When the gas-phase dissociation Mo(NtBu)Me2 → Mo(NtBu)Me + CH3 is calculated with PBE0-D3(BJ)//ωB97X-D3(BJ) (remark: not checked against measurements), the bond dissociation energy at 0 K is 2.59 eV.

We ran ωB97M-V//ωB97X-D3(BJ) on Cl atom loss from gaseous WF₃Cl₂ to form WF₃Cl (remark: not checked against measurements; a ground state's spin is unsure) and found that its bond dissociation energy at 0 K is 3.31 eV.

We ran CCSD(T)//ωB97X-D3(BJ) on the dissociation of gaseous HC₃N into NCC and CH (parent molecule: cyanoacetylene) (remark: not checked against measurements) and found that its bond dissociation energy at 0 K is 9.15 eV.

When O atom loss from gaseous BrO₂ to form BrO is calculated with r²SCAN-D4//ωB97X-D3(BJ) (remark: not checked against measurements), the bond dissociation energy at 0 K is 2.36 eV.

When the dissociation of gaseous Mg(SH)₂ into Mg(SH) and SH is calculated with CCSD(T)//ωB97X-D3(BJ) (remark: not checked against measurements), the bond dissociation energy at 0 K is 3.58 eV.

When Cl atom loss from gaseous NiCl₂(C₂H₄) to form NiCl(C₂H₄) is calculated with r²SCAN-D4//ωB97X-D3(BJ) (remark: not checked against measurements), the bond dissociation energy at 0 K is 2.71 eV.

When Br atom loss from gaseous RhBr(CO)₂ to form Rh(CO)₂ is calculated with ωB97M-V//ωB97X-D3(BJ) (remark: not checked against measurements), the bond dissociation energy at 0 K is 3.09 eV.

We ran CCSD(T)//ωB97X-D3(BJ) on the gas-phase dissociation GaEtCl2 → GaCl2 + C2H5 (remark: not checked against measurements) and found that its bond dissociation energy at 0 K is 3.11 eV.

We ran B2GP-PLYP-D3(BJ)//ωB97X-D3(BJ) on the gas-phase dissociation Co(MeCp)(CO)2 → Co(CO)2 + MeCp (remark: not checked against measurements; spin-contaminated) and found that its bond dissociation energy at 0 K is 3.86 eV.

When the gas-phase dissociation SnMeCl3 → SnCl3 + CH3 is calculated with CCSD(T)//ωB97X-D3(BJ) (remark: not checked against measurements), the bond dissociation energy at 0 K is 2.96 eV.

We ran PBE0-D3(BJ)//ωB97X-D3(BJ) on the gas-phase dissociation PtMe(cod) → Pt(cod) + CH3 (cod: 1,5-cyclooctadiene) (remark: not checked against measurements) and found that its bond dissociation energy at 0 K is 2.71 eV.

We ran r²SCAN-D4//ωB97X-D3(BJ) on the gas-phase dissociation AlF(OH) → Al(OH) + F (remark: not checked against measurements) and found that its bond dissociation energy at 0 K is 4.89 eV.

We ran ωB97M-V//ωB97X-D3(BJ) on the gas-phase dissociation SeH(iPr) → Se(iPr) + H (remark: not checked against measurements) and found that its bond dissociation energy at 0 K is 3.18 eV.

When the dissociation of gaseous Ge(SiH₃)₄ into Ge(SiH₃)₃ and SiH₃ is calculated with ωB97M-V//ωB97X-D3(BJ) (remark: not checked against measurements), the bond dissociation energy at 0 K is 2.98 eV.

When the gas-phase dissociation V(NEtMe)2 → V(NEtMe) + NEtMe is calculated with r²SCAN-D4//ωB97X-D3(BJ) (remark: not checked against measurements), the bond dissociation energy at 0 K is 3.01 eV.

When the gas-phase dissociation SiMe(NMe2)2 → Si(NMe2)2 + CH3 is calculated with B2GP-PLYP-D3(BJ)//ωB97X-D3(BJ) (remark: not checked against measurements), the bond dissociation energy at 0 K is 1.71 eV.

We ran ωB97M-V//ωB97X-D3(BJ) on F atom loss from gaseous TaOF₃ to form TaOF₂ (remark: not checked against measurements) and found that its bond dissociation energy at 0 K is 6.53 eV.

We ran r²SCAN-D4//ωB97X-D3(BJ) on H atom loss from gaseous TiH₂ to form TiH (remark: not checked against measurements) and found that its bond dissociation energy at 0 K is 2.59 eV.

We ran B2GP-PLYP-D3(BJ)//ωB97X-D3(BJ) on the gas-phase dissociation AlCl3 → AlCl2 + Cl (remark: not checked against measurements) and found that its bond dissociation energy at 0 K is 4.88 eV.

When Cl atom loss from gaseous ZnCl₂(C₂H₄) to form ZnCl(C₂H₄) is calculated with B2GP-PLYP-D3(BJ)//ωB97X-D3(BJ) (remark: not checked against measurements), the bond dissociation energy at 0 K is 4.19 eV.

When the gas-phase dissociation V(OMe) → V + OCH3 is calculated with B2GP-PLYP-D3(BJ)//ωB97X-D3(BJ) (remark: not checked against measurements; a ground state's spin is unsure), the bond dissociation energy at 0 K is 3.74 eV.

We ran B2GP-PLYP-D3(BJ)//ωB97X-D3(BJ) on the gas-phase dissociation PhNHMe → C7H8N (SMILES C[N]c1ccccc1) + H (parent molecule: N-methylaniline) (remark: not checked against measurements; spin-contaminated) and found that its bond dissociation energy at 0 K is 3.86 eV.

We ran B2GP-PLYP-D3(BJ)//ωB97X-D3(BJ) on the gas-phase dissociation SiCl3(OMe) → SiCl2(OMe) + Cl (remark: not checked against measurements) and found that its bond dissociation energy at 0 K is 4.75 eV.

We ran r²SCAN-D4//ωB97X-D3(BJ) on the gas-phase dissociation Ru(allyl)Cl(CO) → RuCl(CO) + allyl (remark: not checked against measurements; a ground state's spin is unsure) and found that its bond dissociation energy at 0 K is 3.33 eV.